First-principles data

When interstitial H in CaZnOS (space group P63mc) (in the growth that favours it most) is calculated with r2SCAN with HSE06 band edges, the formation energy at the VBM for charge state +1 is -0.69 eV and the formation energy at the VBM for charge state -1 is 4.78 eV. We ran HSE06 on rhombohedral Bi2SnSe4 (space group R-3m) and found that its calculated monolayer band gap is 0.99 eV.